DFT results

Q: What does r2SCAN+rVV10 give for a (010)-oriented surface of In$_{15}$GaSb$_{16}$ (indium gallium antimonide) (Cm, No. 8)?
A: The surface energy σ is 0.50 J m-2.

Q: What does r2SCAN+U give for Sr$_{16}$CuNi$_{15}$O$_{48}$ (strontium copper nickel oxide) (P$\bar{1}$, No. 2)?
A: The shear modulus of elasticity is 34 GPa and the modulus of elasticity in tension is 93 GPa.

Q: What does r²SCAN give for the Er-Rh-In compound ErRhIn (P$\bar{6}$2m, No. 189)?
A: The ρ is 10.33 g/cm^3, the energy above the lowest-energy combination of other phases is 8 meV/atom and the DOS at the Fermi level is 0.57 per eV per atom.

Task: estimate the r2SCAN+rVV10 result for the Ta-Ru-Ga compound TaRu$_4$Ga$_3$ (I4/mmm, No. 139).
Answer: γ (most stable face and termination) 2.29 J m-2 and work function of the most stable termination of the lowest-energy surface 4.77 eV

Q: What does r²SCAN give for a (110)-oriented CsCl-type MnNi surface (remark: on (110), next to Mn and Ni)?
A: The DFT-r2SCAN energy of side-by-side CH$_4$ dissociation products is -0.35 eV.

Q: What does r²SCAN give for the (100) surface of A15 Nb3Os (Pm-3n)?
A: The surface energy σ is 2.83 J m-2.

Task: estimate the r2SCAN+rVV10 result for Hg$_2$SnGeAs$_4$ (I$\bar{4}$, No. 82).
Answer: contribution of {001} to the surface area of the equilibrium crystal shape (ECS) 0.1 %

Task: estimate the r²SCAN result for the Fe-Zn compound Fe$_2$Zn (Cmcm, No. 63).
Answer: magnetic moment per atom 1.73 μB/atom

Task: estimate the r²SCAN result for the Sc-Mn-Pt compound ScMnPt$_2$ (Fm$\bar{3}$m, No. 225).
Answer: magnetic moment per atom 1.18 μB/atom

Q: What does RPBE give for the (112) surface of Y4Bi2O (I4/mmm)?
A: The adsorption energy of intact N$_2$ (RPBE) is -1.69 eV.

Experimentally, GdFeSi (P4/nmm) has a saturation moment per atom of 2.37 μB (PbFCl type).
Q: What does r²SCAN give for GdFeSi (gadolinium iron silicide) (P4/nmm, No. 129)?
A: The highest magnetic moment on any atom is 7.27 μB, the magnetisation μ$_{0M}$ is 1.14 T, the abs(P(E$_F$)) is 0.00 % and the energy gain of the FM state over the most stable alternative spin configuration is -19 meV per magnetic atom.

Task: estimate the a fit to the RPA's screening (on r2SCAN's bands) result for LiGeSbSe$_3$ (P3m1, No. 156).
Answer: screening wavenumber 1.20 Å⁻¹

Q: What does r²SCAN give for Ga$_7$Al(BF$_4$)$_8$ (I$\bar{4}$2m, No. 121)?
A: The calculated bandgap energy is 4.35 eV.

Task: estimate the r2SCAN+rVV10 result for the Zr-Ir-In compound ZrIrIn (P$\bar{6}$2m, No. 189).
Answer: shear modulus of elasticity 64 GPa and modulus of elasticity in tension 169 GPa

Q: What does r²SCAN give for Sc$_{15}$RuW$_{16}$N$_{48}$ (scandium ruthenium tungsten nitride) (P1, No. 1)?
A: The V/N is 11.6 Å³/atom.

Q: What does r2SCAN+rVV10 give for the (10-10) surface of LuAl3C3 (P63/mmc)?
A: The surface energy σ is 2.17 J m-2.